Compound, Symmetry, Case, Theory, Result
ZnNi4U, "F-43m, #216", "Co_Ni, 1 in 16", optPBE-vdW, mean density of states in a window of roughly ±0.4 eV centred on E_F 1.522 states/eV per atom
Cu2Ti, "P63/mmc, #194", -, DFT-HSE06, mean density of states in a window of roughly ±0.4 eV centred on E_F 0.464 states/eV per atom; DOS spin polarization near E_F 2.70 %; highest spin magnetic moment among all atomic sites 1.502 Bohr magnetons
Cd2ZnCuSc3Si2, "Amm2, #38", -, MS2, mean density of states in a window of roughly ±0.4 eV centred on E_F 0.347 states/eV per atom
NbTa11, "Cmmm, #65", "Pb_Ta (site 2 of 5), 4.55% Pb", DFT-r2SCAN, mean density of states in a window of roughly ±0.4 eV centred on E_F 1.020 states/eV per atom
Mg4RhAu2Ag, R-3m, "neutral Mg vacancy (next to 1 Ag, 4 Au, 6 Mg and 3 Rh), 32-atom cell", DFT-HSE06, mean density of states in a window of roughly ±0.4 eV centred on E_F 0.292 states/eV per atom
Ti3VRu8Ni4, I4/mmm, -, DFT-r2SCAN, mean density of states in a window of roughly ±0.4 eV centred on E_F 0.880 states/eV per atom; enthalpy of mixing ΔH_mix from the P4/mmm end members VRu2Ni and TiRu2Ni -2.083 meV per atom
RuPdSrGe2, "I-4m2, #119", -, DFT-r2SCAN, mean density of states in a window of roughly ±0.4 eV centred on E_F 0.370 states/eV per atom
CaAg3Ga2, P6/mmm, -, DFT-HSE06, mean density of states in a window of roughly ±0.4 eV centred on E_F 0.320 states/eV per atom